| compound | space group | case | functional | remark | result |
|---|---|---|---|---|---|
| Sn3AsTe2 | C2/m | - | HISS+SOC | - | mean density of states in a window of roughly ±0.2 eV centred on E_F 0.390 states/eV per atom |
| ordered CaAl0.5Ga3.5 | C222 | - | HISS | - | calculated band gap 0.00 eV |
| Cr | Im-3m | Mn substituting for Cr, 1 in 32 | DFT-r2SCAN | doubtful: the cells may be in different spin or electronic states, so their differences needn't come from the stated change | ΔE_sub -7.90 eV |
| SnCu2S3 | - | (010)-oriented film, approximately 11 Å thick, indexed in the ordered unit cell, with O on the outermost S sites | DFT-PBEsol | - | average nearest-neighbour interatomic distance 2.129 Å; vertical distance between the top and bottom atoms 8.569 Å; shortest interatomic distance between a substituted site and the remainder of the film 1.991 Å |
| Mg2Ba3 | P4/mmm | (1 0 1)-oriented surface, 8.4 Å thick film | DFT-PBEsol | doubtful | mean density of states in a window of roughly ±0.2 eV centred on E_F 1.288 states/eV per atom |
| Ni5Ge3 | P6_3/mcm | Ni(i)^0 defect, 32 atoms per supercell | DFT (LDA) | - | mean density of states in a window of roughly ±0.4 eV centred on E_F 0.479 states/eV per atom |
| HfZrS3Se | C2/m | sheet, 5 layers | rVV10 | - | ionisation energy 6.15 eV |
| GaZn4Ca5 | P4/mmm | (1 1 0)-oriented surface, 10.2 Å thick film | r2SCAN+SOC | - | mean density of states in a window of roughly ±0.2 eV centred on E_F 0.645 states/eV per atom |
| Ga2LaAg3O6 | C2/m | - | M11-L | - | electron band mass 0.40 mₑ |
| BiTh | Imma | - | DFT-r2SCAN | - | cell length a 6.958 Å; b lattice parameter 10.65 Å; lattice constant c 6.657 Å |
| scheelite-type VYO4 | I4_1/a | v(Y)^0 defect, 24-atom host supercell, chemical potentials taken from the elemental phases | LAK | doubtful: it includes the strain energy of another functional's geometry | energy of formation 15.88 eV |
| Ti13La2Se12 | P1 | two solute atoms near each other | DFT-PBEsol | doubtful: the reference from which the result counts may be unsound | E_int of the pair (< 0 for attraction) 0.050 eV |
| CuGa2AsSe2 | Cmc21 | (010) surface, 6.8 Å film | DFT-HSE06 | - | electron affinity χ 3.78 eV |
| Al5Ag3 | P2/m | V(Al)^0 defect (next to 3 Ag and 9 Al), Ag-rich case, periodic cell with 32 atoms | DFT-PBEsol | - | energy of formation 0.83 eV |
| ZnHgMgSe3 | P3m1 | In(Hg) defect, 1 out of 4 | DFT-PBEsol | - | ΔE_sub 0.00 eV |
| ordered HfPt6Al0.5Ga0.5 | I4/mmm | - | DFT-HSE06 | - | atomic volume 15.4 Å^3/atom |